- Sr4ZnCdGe4O2S12 (P-4): r²SCAN volume 24 Å³ per atom
- In2AlAsSb2 (F222), +2% uniaxial strain along [001]: GGA-PBEsol volume 24 Å³ per atom
- C6H12N2O4Sn (C2/c): rVV10 calculated band gap 3.6 eV
- In2GaAl2BAs6 (P1), P1 order with 60% unlike pairs: r²SCAN hole mass (harmonic mean over directions) 0.103 m_e, energy relative to the Cm order with 30% unlike pairs -0.787 meV/atom